Simulation summary

Compound; Space group; System; Method; Result
Fe1 La2 O6 Ti1; P4/mmm; -; r2SCAN; net magnetic moment 0.4 μB per atom
ordered W0.5Mo0.5S2; P-6m2; at 2 GPa; PBE+D3(BJ); "lattice constant a 3.134 Å; lattice constant c 11.83 Å; density 6.732 g/cm³; mean distance to the nearest neighbour 2.397 Å; shortest distance from W to its first shell of neighbours 2.401 Å; longest distance from W to its first shell of neighbours 2.401 Å"
ordered MgTi0.5Zr0.5O3; R3; -; GW (G0W0 from PBEsol); calculated smallest direct gap 6.072 eV
Ag3 Pd3 Sn2; R-3m; -; PET-OMat-S (machine-learned potential); volume 18 Å³ per atom
ordered MoS1.75Se0.25; Cm; +0.5% uniaxial strain along [010]; PET-MAD-S 1.6+D3(BJ) (machine-learned potential); volume 18 Å³ per atom
Hf1 Pt1 S4; P2/m; -; PET-MAD-S 1.6+D3(BJ) (machine-learned potential); bulk modulus 40 GPa
Hf1 O6 Si2; C2; +1.6% biaxial strain in the (001) plane; PBE; "lattice constant a 10.06 Å; lattice constant b 5.092 Å; lattice constant c 5.834 Å; density 3.676 g/cm³; mean distance to the nearest neighbour 1.668 Å; shortest distance from Si to its first shell of neighbours 1.631 Å"
B2 AuZn; Pm-3m; -3.6% biaxial strain in the (001) plane, other dimensions held; PBEsol+SOC; "density of states within about 0.2 eV of the Fermi level 0.226 states/eV per atom; mean Fermi velocity 15.02 10⁵ m/s"